Computed values

| Compound | Case | Method | Remark | Result |
|---|---|---|---|---|
| Ge vacancy near the interface of SiO2 on relaxed Si0.75Ge0.25(001) | 7.9 Å into Si₀.₇₅Ge₀.₂₅ from interface no. 1, site having 1 Ge and 3 Si atoms as bonding partners | HISS | one site in one model; one charge is only metastable; not converged with the cell's size; the same calculation in HSE06 missed its lab check | Et − Ev (-2/-3), Si₀.₇₅Ge₀.₂₅ 1.64 eV |
| oxygen monovacancy in the near-interface region of HfO₂/SiO₂ on (001) Si₀.₇₅Ge₀.₂₅ under Si-matched in-plane strain | 0.1 Å into the amorphous SiO2 from interface 1, the upper (001) face of Si0.75Ge0.25 against SiO2, at a site bonded to 2 Si | HISS | one site in one model; one charge is only metastable; the same calculation in HSE06 missed its lab check | Et − Ev (0/-1), Si₀.₇₅Ge₀.₂₅ 3.16 eV; Et − Ev (0/-2), Si₀.₇₅Ge₀.₂₅ 2.37 eV; Et − Ev (-1/-2), Si₀.₇₅Ge₀.₂₅ 1.58 eV |
| a Si vacancy near the interface of pseudomorphic Si0.75Ge0.25 on Si(001) | 4.8 Å into the Si from interface 1, at a site bonded to 4 Si | r2SCAN | one site in one model; one charge is only metastable; the same calculation in HSE06 missed its lab check | Et − Ev (+2/+1), Si₀.₇₅Ge₀.₂₅ -0.26 eV; Et − Ev (+1/0), Si₀.₇₅Ge₀.₂₅ -0.17 eV |